DFT-r2SCAN run on an As dangling bond (backed by one As, one Ga and one In) near the interface of Al2O3 on As-terminated In0.5Ga0.5As(001), 1.3 Å into the In0.5Ga0.5As from interface 1, the upper As-terminated (001) face of In0.5Ga0.5As against Al2O3, total charge +1, reaction: As-H + H on an anion → bare As + H2 (remark: one path at one site in one model; the reactants have a lower arrangement; a lower spin state wasn't relaxed; not checked against measurements) finished: forward reaction barrier = 0.75 eV, ΔE_rxn = -0.52 eV
RPBE run on O dangling bond (backed by one Si) near the interface of SiO2 on the polar faces of 4H-SiC, 3.3 Å into the amorphous SiO2 from interface 1, the Si face, (0001), of 4H-SiC against SiO2, total charge 0, reaction: O-H → bare O + H in a nearby bond (remark: one path at one site in one model; the bonds that change differ from those named; not checked against measurements) finished: forward reaction barrier = 2.41 eV, activation energy of the reverse reaction = 0.78 eV, ΔE_rxn = 1.64 eV
r2SCAN+rVV10 run on oxygen vacancy near the Si4O5N2/Si(001) interface, 4.7 Å into the amorphous Si4O5N2 from interface 1, total charge 0, reaction: among the atoms of Si-Si + H2O, a step that breaks O-H and forms Si-H (remark: one path at one site in one model; a more direct path may be much lower; may include a change elsewhere in the stack; not checked against measurements) finished: forward reaction barrier = 0.19 eV, activation energy of the reverse reaction = 3.48 eV
LC-ωPBE run on Si dangling bond (backed by two Si and one O) near the interface of SiO2 on Si(001) under 1.5% biaxial tension, 0.7 Å into the Si from interface 2, total charge 0, reaction: Si• + H2 → Si-H + H (remark: one path at one site in one model; the released atom ends up bonded, not free; the same calculation in HSE06 missed its lab check) finished: forward reaction barrier = 0.81 eV
DFT-r2SCAN run on Al2O3/GaN(0001) interface with a nearby oxygen vacancy, 4.8 Å into the amorphous Al2O3 from interface 1, the Ga face, (0001), of GaN against Al2O3, total charge +1, reaction: H in the O vacancy → the vacancy + H on a nearby anion (remark: one path at one site in one model; not checked against measurements) finished: forward reaction barrier = 2.05 eV, activation energy of the reverse reaction = 1.12 eV, ΔE_rxn = 0.94 eV
DFT-r2SCAN run on O-vacancy defect near the interface of an amorphous Al2O3 film on amorphous InGaZnO4, 1.6 Å into the amorphous InGaZnO4 from interface 2, total charge +1, reaction: H in the O vacancy → the vacancy + H on a nearby anion (remark: one path at one site in one model; not checked against measurements) finished: forward reaction barrier = 1.49 eV
DFT-r2SCAN run on In dangling bond with two P and one O back bonds near the interface between Al2O3 and In-terminated InP(001), 0.4 Å into the InP from interface 2, the lower cation-terminated (001) face of InP against Al2O3, total charge 0, reaction: In-H → bare In + H in a nearby bond (remark: one path at one site in one model; the bonds that change differ from those named; not checked against measurements) finished: forward reaction barrier = 1.20 eV
DFT-HSE06 run on a Ge dangling bond (backed by two Si and one Ge) near the interface of SiO2 on relaxed Si0.25Ge0.75(001), 0.9 Å into the Si0.25Ge0.75 from interface 1, total charge +1, reaction: Ge-H + H on an anion → bare Ge + H2 (remark: one path at one site in one model; the reactants have a lower arrangement; this method missed its lab check) finished: forward reaction barrier = 0.32 eV, ΔE_rxn = -0.15 eV
r2SCAN+rVV10 run on threefold-coordinated Si atom with one dangling bond and three Si neighbours, near the interface between HfSiO4 and Si(001), 0.6 Å into the Si from interface 1, the upper (001) face of Si against HfSiO4, total charge 0, reaction: Si• + H2 → Si-H + H (remark: one path at one site in one model; the released atom ends up bonded, not free; the same calculation in HSE06 missed its lab check) finished: forward reaction barrier = 1.04 eV
DFT-r2SCAN run on regular Al-O bond near the interface of amorphous Al2O3 on cubic bixbyite (Ia3̄) In2O3(001), 2.8 Å into the amorphous Al2O3 from interface 1, total charge 0, reaction: Al-O + H2 → Al-H + H-O (remark: one path at one site in one model; the bonds that change differ from those named; not checked against measurements) finished: forward reaction barrier = 0.84 eV, activation energy of the reverse reaction = 0.62 eV, ΔE_rxn = 0.21 eV
DFT-HSE06 run on O-vacancy defect near the interface of an amorphous HfO2 film on amorphous Al2O3, 0.9 Å into the amorphous HfO2 from interface 1, total charge +1, reaction: H in the O vacancy → the vacancy + H on a nearby anion (remark: one path at one site in one model; an end point may not be fully relaxed; not checked against measurements) finished: forward reaction barrier = 2.53 eV, activation energy of the reverse reaction = 0.50 eV, ΔE_rxn = 2.03 eV
DFT-HSE06 run on an N dangling bond (backed by three Ga) near the interface of Si3N4 on the polar faces of GaN, 0.8 Å into the GaN from interface 2, the N face, (000-1), of GaN against Si3N4, total charge 0, reaction: N-H + H′2 → N-H′ + HH′ (remark: one path at one site in one model; more than one step, with one saddle converged; not checked against measurements) finished: forward reaction barrier = 1.91 eV, activation energy of the reverse reaction = 1.91 eV
DFT-HSE06 run on regular network O atom close to the interface in model 2 of amorphous SiO2 on amorphous InGaZnO4, 3.0 Å into the amorphous SiO2 from interface 2, total charge +1, reaction: O-H → H on another O, sought towards the channel's middle (remark: one path at one site in one model; not checked against measurements) finished: forward reaction barrier = 0.19 eV, activation energy of the reverse reaction = 0.14 eV, ΔE_rxn = 0.05 eV
DFT-r2SCAN run on O-vacancy defect near the interface of an amorphous HfO2 film on amorphous InGaZnO4, 5.6 Å into the amorphous HfO2 from interface 2, total charge +2, reaction: H in the O vacancy + H on a nearby anion → the vacancy + H2 (remark: one path at one site in one model; the H2 is bound to the site; an end point may not be fully relaxed; may include a change elsewhere in the stack; the reactants have a lower arrangement; not checked against measurements) finished: forward reaction barrier = 0.12 eV
DFT-r2SCAN run on a regular O atom near the interface of amorphous HfO2 on amorphous In2O3, 3.0 Å into the amorphous HfO2 from interface 2, total charge +1, reaction: O-H → H on another O, sought towards the channel's middle (remark: one path at one site in one model; not checked against measurements) finished: forward reaction barrier = 0.44 eV, activation energy of the reverse reaction = 0.32 eV, ΔE_rxn = 0.13 eV
DFT-r2SCAN run on V_O near the SiO2/GaN interface on the polar faces of GaN, 3.0 Å into the amorphous SiO2 from interface 1, the Ga face, (0001), of GaN against SiO2, total charge 0, reaction: Si-Si + H2 → Si-H + H-Si (remark: one path at one site in one model; may include a change elsewhere in the stack; not checked against measurements) finished: forward reaction barrier = 2.54 eV, activation energy of the reverse reaction = 2.62 eV, ΔE_rxn = -0.08 eV